First-principles data

## orthorhombic RuPd2Ni3GeSi2 (space group Amm2, no. 38)
DFT (r2SCAN) results
mean interatomic distance between ruthenium and its 11 nearest neighbouring atoms: 2.677 Å